Ca4Ir2Co2AlGa (space group C2)
functional: HSE06
calculated band-gap energy: 0.00 eV

orthorhombic Al₂Se₃ (space group Pna2₁), at 3 GPa
functional: GW (G₀W₀@r2SCAN)
calculated band-gap energy: 1.90 eV
measured: Al2Se3 (wurtzite, P63mc) at ambient pressure: band gap 3.1 eV (298 K)

trigonal KFeAlH₆ (space group P312)
functional: MS2
remark: doubtful
hole conductivity effective mass (directional harmonic mean): 8.549 mₑ

SnPtS4 (space group P-3m1)
functional: r2SCAN+rVV10
hole conductivity effective mass (directional harmonic mean): 1.069 mₑ

Sc5Sb4Te (space group Immm)
functional: MACE-MPA-0 (machine-learned potential)
shear modulus (VRH average): 41.40 GPa
Hill Young's modulus EH: 102.2 GPa
νH: 0.234
polycrystalline longitudinal elastic wave velocity vl: 4.684 km/s
polycrystalline transverse sound velocity: 2.760 km/s
Debye temperature from elastic constants: 308.8 K

rhombohedral Rb₃SbF₆ (space group R3), -1% biaxial strain in the (0001) plane
functional: PBEsol
average volume per atom: 20.5 Å^3/atom

SnReS4 (space group P2/m), on the lattice of SnReSe4
functional: r2SCAN
magnetization M: 0.45 μ_B/atom

hexagonal HfPo (space group P6₃/mmc)
functional: PBEsol
Debye temperature from elastic constants: 238.8 K

monoclinic Ni₅AgCu₄In₂ (space group Cm)
functional: SOGGA
N(E) within ~0.4 eV of EF: 0.560 states/eV per atom

orthorhombic PbSnS₂ (space group Amm2), -1% biaxial strain in the (001) plane
functional: rSCAN
me*: 0.22 mₑ

monoclinic C₄H₄N₆Te₅ (space group P2₁/c)
functional: r2SCAN+D3(BJ)
hole conductivity effective mass (directional harmonic mean): 2.016 mₑ

trigonal Pb₃Hg₂Zn₃S₈ (space group P3m1)
functional: r2SCAN
me*: 0.68 mₑ

tetragonal Ba₂Ag₄InSn₃ (space group P4̄m2)
functional: r2SCAN
bulk modulus K: 53 GPa

monoclinic In₃Ga₂P₂As₃ (space group Cm)
functional: r2SCAN
calculated direct band gap: 0.636 eV

C7H8O2Te (space group P-1), at 4 GPa
functional: rev-vdW-DF2
calculated direct band gap: 1.523 eV

trigonal SnSeO (space group P3₁), -1% biaxial strain in the (0001) plane
functional: B1WC
calculated direct band gap: 2.317 eV